DFT results

formula & symmetry & system & functional & surface energy [J/m²] & experimental value \\
\hline
wurtzite MgO & P63mc & (10-10) surface, 8.6 Å film & DFT-r2SCAN & 1.51 & MgO (Fm-3m): mean surface energy 1.04 J/m² (powder, heat of solution) \\